{"compound": "SnSi4CGe4", "space_group": "I-4m2", "method": "hybrid DFT (HSE06)", "theoretical energy gap [eV]": 0.00}
{"compound": "hexagonal ZrIrSb", "space_group": "P6̄2m", "method": "DFT (r2SCAN)", "V/N [A^3/atom]": 19.6}
{"compound": "tetragonal NaCaIrH₆", "space_group": "P4/nmm", "system": "-0.8% biaxial strain in the (001) plane", "method": "DFT-PBEsol", "energy difference ΔE with respect to the unstrained lattice [meV per atom]": 0.434, "half-trace of the in-plane stress tensor (compression negative) [GPa]": -0.777}
{"compound": "monoclinic CH₃Br", "space_group": "P2₁/c", "method": "TASK", "me* [m_0]": 1.33}